Pd₅Zn intermetallic in R32, rhombohedral | r²SCAN | D(EF): 1.35 per eV per atom
MgFe2NiC in P4/mmm | r²SCAN | D(EF): 0.39 per eV per atom
Ca₃Ru₂Zn₉ intermetallic in Immm, orthorhombic | r²SCAN | D(EF): 0.41 per eV per atom
Fe₆CoPt intermetallic in R-3m, rhombohedral | r²SCAN | D(EF): 0.39 per eV per atom
MgZn2-type Re₂Tm | r²SCAN | D(EF): 0.69 per eV per atom
Ag₂AsAuTe₄ in P2/m, monoclinic | r²SCAN+rVV10 | D(EF): 0.24 per eV per atom
WPd₁₂Zn₃ intermetallic in P4/mmm, tetragonal | r²SCAN | D(EF): 0.67 per eV per atom
titanium cobalt germanide Ti₂Co₃Ge in P6₃/mmc, hexagonal | r²SCAN | D(EF): 0.90 per eV per atom
strontium zinc germanide Sr₂ZnGe₃ in Fmmm, orthorhombic | r²SCAN | D(EF): 0.38 per eV per atom
NiBi₂ intermetallic in Pnma, orthorhombic | r²SCAN+rVV10 | D(EF): 0.44 per eV per atom
CaGeNiSi in Cmcm, orthorhombic | r²SCAN | D(EF): 0.38 per eV per atom
PuAuBi₂ intermetallic in P4/nmm, tetragonal | r²SCAN+rVV10 | D(EF): 0.63 per eV per atom
AuInSn intermetallic in P4₂/mmc, tetragonal | r²SCAN | D(EF): 0.34 per eV per atom
calcium nickel arsenide CaNi₄As₂ in P4₂/mnm, tetragonal | r²SCAN | D(EF): 0.70 per eV per atom
Sc₅ZnGa₄ intermetallic in P4/mmm, tetragonal | r²SCAN | D(EF): 0.47 per eV per atom
Sc2S in Pnma | r²SCAN | D(EF): 0.66 per eV per atom
YIrSb in Pnma | r²SCAN | D(EF): 0.43 per eV per atom
lithium vanadium fluoride LiV₂F₆ in P4₂/mnm, tetragonal | r²SCAN+U | D(EF): 0.25 per eV per atom
Rh₅Pt₆In intermetallic in Cmmm, orthorhombic | r²SCAN | D(EF): 1.21 per eV per atom
La3YIn12 in P4/mmm | r²SCAN | D(EF): 0.54 per eV per atom
YAg₂Zn₃ intermetallic in P6/mmm, hexagonal | r²SCAN | D(EF): 0.44 per eV per atom
zirconium nickel iridium silicide Zr₂NiIr₃Si₄ in P-4m2, tetragonal | r²SCAN | D(EF): 0.43 per eV per atom
La₃Co₃Ag intermetallic in P6₃/m, hexagonal | r²SCAN | D(EF): 0.85 per eV per atom
lanthanum platinum zinc arsenide La₂Pt₄ZnAs₃ in P-4m2, tetragonal | r²SCAN | D(EF): 0.44 per eV per atom